DFT results

When Sc₂AuZn in P4/mmm is calculated with r2SCAN, the 11 component of the elastic stiffness tensor in Voigt notation is 140 GPa, the 12 component of the elastic stiffness tensor in Voigt notation is 83.7 GPa, the 13 component of the elastic stiffness tensor in Voigt notation is 70.0 GPa, the 33 component of the elastic stiffness tensor in Voigt notation is 147 GPa, the 44 component of the elastic stiffness tensor in Voigt notation is 65.4 GPa and the 66 component of the elastic stiffness tensor in Voigt notation is 69.1 GPa.
We ran r2SCAN on Ba2Sr2In in I4/mmm and found that its 11 component of the elastic stiffness tensor in Voigt notation is 25.9 GPa, its 12 component of the elastic stiffness tensor in Voigt notation is 8.5 GPa, its 13 component of the elastic stiffness tensor in Voigt notation is 9.3 GPa, its 33 component of the elastic stiffness tensor in Voigt notation is 16.1 GPa, its 44 component of the elastic stiffness tensor in Voigt notation is 9.9 GPa and its 66 component of the elastic stiffness tensor in Voigt notation is 9.1 GPa.